{"compound": "trigonal RhSn4", "space_group": "P3121", "method": "r²SCAN", "nearest neighbours (Rh–Sn) [Å]": 2.73}